How well do first-principles methods describe NbBe12 (I4/mmm)?

### Formation energy
| source | value | notes |
|---|---|---|
| measured | -125.52 kJ/mol, or -0.10007 eV/atom | formation enthalpy, 298.15 K |
| measured | -29.8 kcal/mol, or -0.0994 eV/atom | formation enthalpy, 298 K |
| the RPA on formation and cohesion (on PBE's orbitals) | -0.15 eV/atom | calculated |
| r2SCAN | -0.161 eV/atom | calculated |
| the RPA on formation and cohesion (on r2SCAN's orbitals) | -0.15 eV/atom | calculated |
| PBE | -0.147 eV/atom | calculated |

### Density
| source | value | notes |
|---|---|---|
| measured | 2.9 g/cm³ | tetragonal |
| measured | 2.92 g/cm³ | X-ray |
| measured | 3 g/cm³ | - |
| measured | 2.91 g/cm³ | tetragonal, X-ray density |
| PBE | 2.96 g/cm³ | calculated |
| r2SCAN | 2.97 g/cm³ | calculated |

### Young's modulus
| source | value | notes |
|---|---|---|
| measured | 220 GPa | D2b, highly anisotropic compound |
| r2SCAN | 327 GPa | calculated |